compound  system  functional  remark  atomic binding energy to the surface, referenced to the atom in vacuum (positive if bound) [eV]
single Rh adatom on α-cristobalite SiO2(101) with 4.9 single silanols per nm²  unreacted with the surface  rev-vdW-DF2  the same calculation in r2SCAN+rVV10 missed its lab check; may include a change of the surface itself  1.43
a single Ti adatom on bare InP(110)  including any reaction with the surface  r²SCAN+rVV10  this method missed its lab check; it reacts with the surface, and a lower structure may well be missing  4.32